With RPBE, we obtain for the Zn-doped (20-21)[1-210] symmetric tilt grain boundary in hcp Ru (solute coverage 1.39 atoms/nm²) (remark: the same calculation in r2SCAN missed its lab check) an energy change on moving the solute from its most stable bulk Ru site to the most stable segregation site (negative if bound) of -0.73 eV.